DFT results

Q: What does GGA-PBEsol give for AsPNb2O8 [Pc]?
A: The crystal density is 4.477 g cm⁻³, the mean nearest-neighbor separation is 1.788 Å, the lattice parameter along the a axis is 4.894 Å, the b is 5.409 Å, the c-axis length is 12.73 Å and the angle between the a and c axes of the conventional cell is 112.5 °.

Q: What does GGA-PBE give for tetragonal Lu2Si4TaNbO16 [P-4m2]?
A: The crystal density is 6.279 g cm⁻³, the mean nearest-neighbor separation is 1.720 Å, the lattice parameter along the a axis is 6.634 Å, the c-axis length is 5.962 Å, the average nearest-neighbor distance around Nb (CN = 8) is 2.141 Å and the average nearest-neighbor distance around Ta (CN = 8) is 2.136 Å.

Q: What does GGA-PBE give for BAl5N6 [P1]?
A: The crystal density is 3.145 g cm⁻³, the mean nearest-neighbor separation is 1.745 Å and the average nearest-neighbor distance around B (CN = 4) is 1.812 Å.

Q: What does DFT-LDA give for monoclinic In2SiGeO7 [Cm]?
A: The crystal density is 5.502 g cm⁻³, the mean nearest-neighbor separation is 1.753 Å, the b is 8.692 Å, the c-axis length is 4.816 Å, the angle between the a and c axes of the conventional cell is 101.7 ° and the average nearest-neighbor distance around Si (CN = 4) is 1.636 Å.

Task: estimate the GGA-PBE result for tetragonal Cs4SnPb3I12 [I4/m].
Answer: crystal density 4.610 g cm⁻³, mean nearest-neighbor separation 3.363 Å, lattice parameter along the a axis 12.46 Å, c-axis length 12.96 Å, average nearest-neighbor distance around Sn (CN = 6) 3.193 Å and average nearest-neighbor distance around Pb (CN = 6) 3.237 Å

Task: estimate the PBE+D3(BJ) result for ZrMoTeO8 [P3m1].
Answer: crystal density 3.967 g cm⁻³, mean nearest-neighbor separation 1.819 Å, lattice parameter along the a axis 5.856 Å, c-axis length 6.240 Å, average nearest-neighbor distance around Mo (CN = 4) 1.775 Å and average nearest-neighbor distance around Te (CN = 4) 1.830 Å

Task: estimate the GGA-PBEsol result for HfZr3Si4S4 [I4mm].
Answer: crystal density 5.813 g cm⁻³, mean nearest-neighbor separation 2.582 Å, lattice parameter along the a axis 4.959 Å, c-axis length 16.09 Å, average nearest-neighbor distance around Zr (CN = 9) 2.726 Å and average nearest-neighbor distance around Hf (CN = 9) 2.718 Å

Q: What does GGA-PBEsol give for trigonal Ru2CoRh3 [P3m1]?
A: The crystal density is 12.13 g cm⁻³, the mean nearest-neighbor separation is 2.594 Å, the lattice parameter along the a axis is 2.647 Å, the c-axis length is 12.86 Å, the average nearest-neighbor distance around Co (CN = 12) is 2.602 Å and the average nearest-neighbor distance around Rh (CN = 12) is 2.656 Å.